Computed values

Q: What does rev-vdW-DF2 with HSE06 band edges give for Mg on As's site in monoclinic As2Se3 (P21/c) (on the 4e site with 3 Se neighbours at a mean 2.42 Å, with the pure elements as reservoirs) (remark: not checked against measurements)?
A: The defect formation energy E^f for a mid-gap Fermi level is -1.29 eV and the favored charge state for the Fermi level at the gap center is -1 e.

Q: What does LC-ωPBE give for a Si dangling bond (backed by three O) near the interface of SiO2 on Si(001) (model 2) (2.6 Å into the amorphous SiO2 from interface 1, total charge 0, reaction: among the atoms of Si• + HCl, a step that breaks H-Cl and Si-H and forms Si-H and Si-Cl) (remark: one path at one site in one model; a more direct path may be much lower; the dangling bond's spin starts on another atom; not checked against measurements)?
A: The saddle-point energy relative to the neutral dangling bond and HCl at infinite separation is 0.85 eV.

Task: estimate the B3LYP-D4/C-PCM with no outer waters result for aqueous [Pb(NO3)2(H2O)2] (roughly pentagonal pyramidal, singlet, ligand bound by 4 O; ligand, in any protonation state: nitrate) (remark: a structure keeps a stray imaginary mode).
Answer: shortest lead–ligand oxygen bond distance 2.507 angstrom, longest bond length from Pb to the ligand's O 2.815 Å, minimum Pb–O(H2O) bond distance 2.531 angstrom and longest Pb–O(aqua) distance 2.612 angstrom

Q: What does r2SCAN on r2SCAN+rVV10 geometries give for a surface Ni atom (bonded to 6 Si, and to Zn of the adsorbate; 1.4 Å below the adsorbate-free surface's top heavy atom) beside reacted ZnEt2 (split into C2H5Zn (on Ni and Si) and C2H5 (on Si)) on pristine (010) facet of Pnma NiSi (smallest lattice constant b) (θ = 0.44 nm⁻²) (remark: the thin slab distorts; the surface is metastable, as it has a lower form; other products may be lower)?
A: The Q_Bader of Ni (ground state) is -0.48 e and the Bader charge of Ni with the core hole (hole charge included) is -0.09 e.